DFT results

| crystal | case | functional | remark | isotropic In-115 hyperfine coupling of the atom with the most spin (charge state +2) [MHz] |
|---|---|---|---|---|
| interstitial In near the interface of amorphous HfO2 on amorphous In3GaZn2O8 | 5.3 Å into the amorphous HfO2 from interface 1, bonded to 6 O at charge +3, bonded to 1 Hf + 4 O at charge +1 | HSE06 | one site in one model; the defect moves or rebonds away from this site; this method missed its lab check | 9439.8 |